Calculated properties

Formula	Case	Theory	Remark	Result
5-layer stack of WSe2 in AbA BcB AbA BaB CbC stacking	stacking sequence read from the bottom up, capital letters denote anions	r2SCAN+rVV10	not checked against measurements	⟨φ⟩_5 − ⟨φ⟩_4 (layer averages of the electrostatic potential at the atoms, numbered from the lowest layer) 39.6 mV; 2D electron density gained by layer 5 from layer 4 beneath it -1.34 ×10¹² cm⁻²
gaseous NiCpF⁻	doublet, anion of: (cyclopentadienyl)fluoronickel	ωB97X-D3(BJ)	-	net atomic charge of nickel in the Hirshfeld scheme 0.04 e; charge on the Cp moiety from Hirshfeld population analysis -0.58 e; net atomic charge of fluorine in the Hirshfeld scheme -0.46 e; Hirshfeld spin on Ni 0.93; Hirshfeld spin population on the Cp ligand 0.04; Hirshfeld spin on F 0.03
perovskite SrHfO<sub>3</sub> with 2 Sc substituting for Hf and 1 O vacancy per 8 formula units	most stable of the arrangements considered, mechanically free, symmetry Pm, pseudocubic a, b, c from shortest to longest	DFT (LDA)	not checked against measurements	lattice parameter a 4.022 Å; cell length b 4.029 Å; c 4.037 Å; V/f.u. 65.41 Å³; mean angle subtended at a shared anion by adjacent octahedral cations 156.0 deg; maximum absolute deviation of the lattice angles α, β, γ from 90° 0.3 deg
a-InZnO (In:Zn = 1:1)	In atom (bonded to 5 O; 3.66 Å from the defect) at an O vacancy holding one H (charge +1; as H on metal; the missing O was bonded to 1 In and 3 Zn; nearest metals Zn at 1.7 Å, In at 2.2 Å, Zn at 2.4 Å, Zn at 2.5 Å and In at 3.3 Å)	LAK on r2SCAN geometries	such values missed their lab check, which had only other elements; a learned potential made the glass	¹¹⁵In NQCC (C_Q) -111 MHz
germanium (Ge)	substitutional F (FGe)	DFT (r2SCAN)	-	nearest-neighbour distance d<sub>NN</sub> of F (neighbour: Ge), charge 0 1.85 Å; magnitude of the F displacement from its lattice site for defect charge 0 1.13 Å; nearest-neighbour distance d<sub>NN</sub> of F (neighbour: Ge), charge -1 2.03 Å; magnitude of the F displacement from its lattice site for defect charge -1 1.36 Å; nearest-neighbour distance d<sub>NN</sub> of F (neighbour: Ge), charge -3 1.85 Å; magnitude of the F displacement from its lattice site for defect charge -3 1.40 Å
cyclo[C(CHC)CH(O)CHCCHCH]* → cyclo[C(CHC)CH(O)CHCCCH]* + H* on Ru(10-11)	-	optB88-vdW//rev-vdW-DF2	not checked against measurements	Δ<sub>r</sub>E for separately adsorbed species 0.06 eV
OH-covered SiO<sub>2</sub> (0001) surface (α-quartz model) with 9.7 silanediol-type hydroxyls per nm², counted as OH	etch step (*O)2Si(OH)2 + COF2(g) → (*O)2SiF(OH) + COF(OH)(g) (COF2 replacing OH), 1.44 nm² slab cell	r2SCAN+rVV10	this method missed its lab check on barriers	activation energy from the adsorbed state 1.06 eV; TS energy relative to separated reactants 0.71 eV; energy barrier of the back reaction from the adsorbed products 2.01 eV; overall energy barrier, desorption included (largest energy rise from any state to any later state) 1.06 eV
Si-Si bond cleavage in SiH<sub>2</sub>(OH)-Si(SiH<sub>3</sub>)<sub>3</sub> (a cluster model of silicon) by F⁻ in aqueous solution	3 additional explicit H₂O, etchant at 1 mol L⁻¹, associative reaction path	ωB97M-V/C-PCM//B3LYP-D4	this method missed its lab check; B3LYP-D4 and ωB97M-V disagree, so the saddle may be misplaced	Gibbs free energy of activation ΔG‡ at 25 °C for the greatest climb from the reactants or any previously reached minimum 50.0 kJ/mol; log10 of the Eyring rate constant per bond (s⁻¹) at 25 °C and 1 M etchant 4.0
amorphous In-Ga-Zn oxide (In:Ga:Zn = 2:1:1)	O atom (bonded to 3 In; 3.20 Å from the defect) at an O vacancy holding one H (charge +1; as H on metal; the missing O was bonded to 3 In and 1 Zn; nearest metals Zn at 1.9 Å, In at 2.1 Å, In at 2.5 Å, In at 2.6 Å and Zn at 3.5 Å)	LAK on r2SCAN geometries	such values missed their lab check; a learned potential made the glass	C_Q (e²qQ/h) of ¹⁷O 4.83 MHz
vasilite (Pd<sub>16</sub>S<sub>7</sub>)	r2SCAN-relaxed structure	LAK	-	resistivity–mean free path product, constant-λ approximation 27.7 ×10⁻¹⁶ Ω m²
MoOBr<sub>3</sub>* → MoBr<sub>3</sub>* + O* on Mo(110) precovered with 8.0 O/nm²	slab cell with a surface area of 1.12 nm²	RPBE//rev-vdW-DF2	the layer rearranges into a higher form than its reference, and a lower one may exist; the barrier may be far too high, as the top wasn't joined to the reactant; no saddle, as the path falls straight to the products	E<sub>max</sub>(proposed path) − E(adsorbed reactant) 0.54 eV
two-step thermal ALD of IrSi on the Si termination of IrSi(011) (axis convention b < a < c) with the Ir(acac)3 half-cycle followed by the SiH<sub>3</sub>Cl half-cycle	doses: 10 Pa for 2 s then 100 Pa for 10 s, with 5 s purges, acac: acetylacetonate	a mean-field microkinetic model on rev-vdW-DF2 (worse than guessing on published processes)	this model missed its lab check; growth from the precursor alone may be false; the model has no sink for the precursor's carbon, so any that stays limits growth; some by-products' volatility is assumed; no growth of IrSi, with solid SiO2 favoured; that may be false, as this functional puts deposition too far uphill; not yet steady	net Ir deposition per ALD cycle at 100 °C 0.00 atoms/nm²; net Si deposition per ALD cycle at 100 °C 0.016 atoms/nm²